Crystal; Space group; System; Method; Remark; Ni defect site moment along the supercell's total magnetic moment [μB]
MoSi2 (molybdenum disilicide); I4/mmm; Ni_{Si} defect; RPBE; it's magnetic in only some functionals; 0.00
Al3Nb (niobium trialuminide); I4/mmm; Ni_{Al} defect, Al 2b site, D0_22 structure; RPBE; it's magnetic in only some functionals; 0.00